Formula & Space group & Method & Result \\
\hline
In$_2$Se$_5$ & Cc & r²SCAN+rVV10 & hole mass (at 5° from a) 0.99 m_e; hole mass (along b) 1.4 m_e; hole mass (at 5° from the normal to the ab plane) 5.0 m_e \\
ZrCrF$_6$ & I4/mmm & r²SCAN+U & hole mass (in the ab plane) 39 m_e; hole mass (along c) 22 m_e \\
NpBaS$_3$ & Pnma & r²SCAN+rVV10 & hole mass (along a) 1.7 m_e; hole mass (along b) 2.8 m_e; hole mass (along c) 3.4 m_e \\
C$_{11}$H$_9$CuN$_2$O$_6$P & P$\bar{1}$ & r²SCAN+rVV10 & hole mass (at 17° from [111]) 35 m_e \\
C$_{21}$H$_{16}$FN & P$\bar{1}$ & r²SCAN+rVV10 & hole mass (at 13° from the normal to the ab plane) 3.6 m_e; hole mass (along b) 7.6 m_e \\
chromium silicon tritelluride & R$\bar{3}$ & r²SCAN+rVV10 & hole mass (in the ab plane) 0.40 m_e; hole mass (along c) 12 m_e \\
double perovskite FeSr$_2$SbO$_6$ & P2$_1$/c & r²SCAN+U & hole mass (normal to the ab plane) 0.64 m_e; hole mass (along a) 1.3 m_e; hole mass (along b) 1.3 m_e \\
Na$_2$N$_2$O$_3$·H$_2$O & Pbcm & r²SCAN & hole mass (along c) 2.1 m_e; hole mass (along b) 8.6 m_e; hole mass (along a) 24 m_e \\
C8H18N10S2 & P-1 & r²SCAN+rVV10 & hole mass (at 12° from the normal to the bc plane) 8.9 m_e; hole mass (at 13° from b) 31 m_e \\
CuCsIBr$_6$ & P1 & r²SCAN+rVV10 & hole mass (at 2° from the normal to the ab plane) 3.1 m_e; hole mass (at 12° from [110]) 15 m_e; hole mass (at 18° from [1−10]) 18 m_e \\
Bi$_8$La$_{10}$O$_{27}$ & P1 & r²SCAN & hole mass (along a) 0.77 m_e \\
C$_{16}$H$_{12}$ClFO$_3$S & P$\bar{1}$ & r²SCAN+rVV10 & hole mass (at 5° from a) 3.9 m_e; hole mass (at 19° from the normal to the ac plane) 22 m_e \\
Mn(NH$_2$SO$_3$)$_2$·4H$_2$O & P2$_1$/c & r²SCAN+U+rVV10 & hole mass (along b) 5.9 m_e; hole mass (along a) 8.2 m_e \\
MgSn2Se4 & C2 & r²SCAN+rVV10 & hole mass (along b) 0.39 m_e; hole mass (along a) 0.65 m_e; hole mass (normal to the ab plane) 3.5 m_e \\
UAg$_2$Tl$_2$Se$_4$ & C2/m & r²SCAN+rVV10 & hole mass (along b) 0.78 m_e; hole mass (at 22° from the normal to the ab plane) 12 m_e; hole mass (at 2° from [10−1]) 25 m_e \\
NiC$_8$H$_{12}$S$_4$ & P$\bar{1}$ & r²SCAN+rVV10 & hole mass (at 4° from [01−1]) 0.40 m_e; hole mass (at 8° from [011]) 1.1 m_e; hole mass (at 9° from the normal to the bc plane) 2.8 m_e \\
InSiO$_3$ & P$\bar{3}$1m & r²SCAN & hole mass (in the ab plane) 2.9 m_e; hole mass (along c) 0.26 m_e \\
Mg2CdTe3 & Cc & r²SCAN+rVV10 & hole mass (at 13° from the normal to the ab plane) 0.72 m_e; hole mass (at 13° from a) 0.87 m_e; hole mass (along b) 0.95 m_e \\
Cu$_2$YHoO$_4$ & P$\bar{3}$m1 & r²SCAN & hole mass (in the ab plane) 2.6 m_e; hole mass (along c) 12 m_e \\
Fr3Mn2Br7 & I4/mmm & r²SCAN+U+rVV10 & hole mass (in the ab plane) 4.6 m_e; hole mass (along c) 2.6 m_e \\
C$_7$H$_2$NBr$_2$Cl & P2$_1$/m & r²SCAN+rVV10 & hole mass (at 11° from c) 1.4 m_e; hole mass (at 11° from the normal to the bc plane) 3.1 m_e; hole mass (along b) 4.1 m_e \\
Mo$_2$MnSe$_4$S$_2$ & Cc & r²SCAN+rVV10 & hole mass (normal to the bc plane) 0.79 m_e; hole mass (along c) 0.86 m_e; hole mass (along b) 0.92 m_e \\
C32H22O2 & P-1 & r²SCAN+rVV10 & hole mass (at 2° from the normal to the bc plane) 5.2 m_e; hole mass (at 24° from b) 14 m_e \\
Al$_3$CuLi$_4$O$_8$ & R$\bar{3}$m & r²SCAN & hole mass (in the ab plane) 1.4 m_e; hole mass (along c) 2.9 m_e \\
BiMnNa & P4/nmm & r²SCAN+rVV10 & hole mass (in the ab plane) 0.33 m_e; hole mass (along c) 3.4 m_e \\
Al$_2$CoF$_9$ & C2/m & r²SCAN+U & hole mass (at 2° from the normal to the bc plane) 6.8 m_e; hole mass (along b) 21 m_e \\
CsCl$_4$ & P2$_1$/c & r²SCAN+rVV10 & hole mass (along b) 9.7 m_e; hole mass (at 4° from [10−1]) 9.9 m_e; hole mass (at 13° from [101]) 15 m_e \\
ZnAgKCl$_5$ & C2/c & r²SCAN+rVV10 & hole mass (at 9° from [10−1]) 0.60 m_e; hole mass (at 14° from [101]) 3.4 m_e; hole mass (along b) 7.4 m_e \\
CsFeSe$_2$O$_7$ & R32 & r²SCAN+U & hole mass (in the ab plane) 28 m_e \\
C$_{13}$H$_{17}$ClN$_4$O & P$\bar{1}$ & r²SCAN+rVV10 & hole mass (at 14° from c) 39 m_e \\
V$_2$TiSe$_4$ & Fdd2 & r²SCAN & hole mass (along a) 1.9 m_e; hole mass (along c) 2.5 m_e; hole mass (along b) 2.9 m_e \\
Mn$_2$TeO$_3$Br$_2$ & P2$_1$/m & r²SCAN+U+rVV10 & hole mass (along b) 1.5 m_e; hole mass (at 10° from [101]) 4.9 m_e; hole mass (at 15° from [10−1]) 13 m_e \\